Simulation summary

Ti5Al2Sn in I4/mmm / DFT-PBEsol / volume 17 A^3/atom
orthorhombic GaCuPd₃ in Cmcm / DFT-r2SCAN / calculated electronic band gap 0.0 eV
monoclinic CuNb₂Si₂ in C2/m / DFT-r2SCAN / shear modulus 100 GPa / Young's modulus E 258 GPa
trigonal FeCd₂I₆ in P3̄1m / DFT-HSE06 / calculated minimum vertical gap between the valence and conduction bands 3.02 eV